DFT results

HSE06 predicts that the Ge_Al–N_i complex in AlN (charge +1, spin 1/2, about Cs symmetry, nucleus: N with 4 Al at 1.85 to 1.91 Å, 3.64 Å from the atom with the most spin, mean of 2 alike) has an isotropic ¹⁴N hyperfine coupling a of 3.92 MHz, an axial ¹⁴N hyperfine coupling b (A∥ = a + 2b) of 1.49 MHz, a quadrupole coupling eQVzz/h of ¹⁴N of -0.66 MHz, a field-gradient asymmetry η of 0.31, a net spin on the atom (in its Voronoi cell) of 0.025 electrons and a net s spin on the atom (in its PAW sphere) of 0.002 electrons.
HSE06 predicts that B_N in cubic BN (charge -1, spin 1/2, about C3v symmetry, nucleus: N with 4 B at 1.55 to 1.57 Å, 2.64 Å from the atom with the most spin, mean of 3 alike) has an isotropic ¹⁴N hyperfine coupling a of 4.95 MHz, an axial ¹⁴N hyperfine coupling b (A∥ = a + 2b) of 1.81 MHz, a quadrupole coupling eQVzz/h of ¹⁴N of 0.27 MHz, a field-gradient asymmetry η of 0.36, a net spin on the atom (in its Voronoi cell) of 0.025 electrons and a net s spin on the atom (in its PAW sphere) of 0.002 electrons.
r2SCAN on HSE06 geometries gives the Hf_Si–O_i complex in β-Si3N4 (P6_3/m, No. 176) (charge -1, spin 1/2, about C1 symmetry, nucleus: N with 3 Si at 1.71 to 1.72 Å, 4.31 Å from the atom with the most spin) (remark: this charge is never the stable one; in a test radical the isotropic part was over 25% off the all-electron value) an isotropic ¹⁴N hyperfine coupling a of 2.50 MHz and an axial ¹⁴N hyperfine coupling b (A∥ = a + 2b) of 1.14 MHz.
HSE06 predicts that the Mg_Ga–P_N complex in GaN (charge 0, spin 1/2, about C3v symmetry, nucleus: N with 4 Ga at 1.95 to 1.96 Å, 3.26 Å from the atom with the most spin, mean of 3 alike) has an isotropic ¹⁴N hyperfine coupling a of 5.18 MHz, an axial ¹⁴N hyperfine coupling b (A∥ = a + 2b) of 2.51 MHz, a quadrupole coupling eQVzz/h of ¹⁴N of 0.36 MHz, a field-gradient asymmetry η of 0.17, a net spin on the atom (in its Voronoi cell) of 0.046 electrons and a net s spin on the atom (in its PAW sphere) of 0.002 electrons.
HSE06 predicts that the Hf_Y–N_O complex in cubic Y2O3 (Ia-3, No. 206) (charge +1, spin 1/2, on the Y site with 6 O at a mean 2.28 Å, about C1 symmetry, nucleus: N with 1 Hf at 2.14 Å and 3 Y at 2.40 to 2.50 Å, part of the defect and with the most spin) has an isotropic ¹⁴N hyperfine coupling a of 16.4 MHz, an axial ¹⁴N hyperfine coupling b (A∥ = a + 2b) of 36.1 MHz, a quadrupole coupling eQVzz/h of ¹⁴N of 6.12 MHz, a field-gradient asymmetry η of 0.15, a net spin on the atom (in its Voronoi cell) of 0.853 electrons and a net s spin on the atom (in its PAW sphere) of 0.016 electrons.
HSE06 gives the Al_Ge–N_O complex in quartz-type GeO2 (charge 0, spin 1, about C1 symmetry, nucleus: N with 1 Ge at 1.88 Å and 1 Al at 1.97 Å, part of the defect and with the most spin) an isotropic ¹⁴N hyperfine coupling a of 23.9 MHz, an axial ¹⁴N hyperfine coupling b (A∥ = a + 2b) of -22.1 MHz, a quadrupole coupling eQVzz/h of ¹⁴N of -4.27 MHz, a field-gradient asymmetry η of 0.02, a net spin on the atom (in its Voronoi cell) of 1.836 electrons and a net s spin on the atom (in its PAW sphere) of 0.041 electrons.
DD-PBE0 on HSE06 geometries predicts that the N_O–Si_La complex in hexagonal La2O3 (charge +1, spin 1/2, on the O site with 6 La at a mean 2.73 Å, about Cs symmetry, nucleus: N with 5 La at 2.41 to 2.75 Å, part of the defect and with the most spin) (remark: this charge is never the stable one) has an isotropic ¹⁴N hyperfine coupling a of 16.4 MHz, an axial ¹⁴N hyperfine coupling b (A∥ = a + 2b) of 37.0 MHz, a quadrupole coupling eQVzz/h of ¹⁴N of 5.68 MHz and a net spin on the atom (in its Voronoi cell) of 0.882 electrons.
HSE06 gives Mn_Si in sinoite (Si2N2O) (charge -2, spin 5/2, about C1 symmetry, nucleus: N with 2 Si at 1.64 Å and 1 Mn at 2.02 Å, 2.02 Å from the atom with the most spin) an isotropic ¹⁴N hyperfine coupling a of 1.34 MHz, an axial ¹⁴N hyperfine coupling b (A∥ = a + 2b) of 0.43 MHz, a quadrupole coupling eQVzz/h of ¹⁴N of 1.29 MHz, a field-gradient asymmetry η of 0.74, a net spin on the atom (in its Voronoi cell) of 0.070 electrons and a net s spin on the atom (in its PAW sphere) of 0.002 electrons.
HSE06 predicts that N on Si's site next to S on Si's site in diamond cubic Si (Fd-3m) (charge 0, spin 1/2, about C3v symmetry, nucleus: N with 3 Si at 1.83 Å, part of the defect, 4.48 Å from the atom with the most spin) (remark: the cell is far too small for this state; sensitive to the k-mesh) has an isotropic ¹⁴N hyperfine coupling a of 22.5 MHz, an axial ¹⁴N hyperfine coupling b (A∥ = a + 2b) of 0.35 MHz, a quadrupole coupling eQVzz/h of ¹⁴N of -3.46 MHz, a field-gradient asymmetry η of 0.00, a net spin on the atom (in its Voronoi cell) of 0.014 electrons and a net s spin on the atom (in its PAW sphere) of 0.007 electrons.